Computed values

crystal  symmetry  case  functional  result
LaV$_x$Sc$_{1-x}$O$_3$ (x = 0.125)  Pnma  disordered solid solution  r²SCAN+U  mean sizes of spin moments in atomic spheres (V) 1.52 μB
Li8PtO6  R-3  (2-1-13) surface, ending in Li over Li, Li and O, from the bulk band edges  HSE06 hybrid DFT  electron affinity 0.86 eV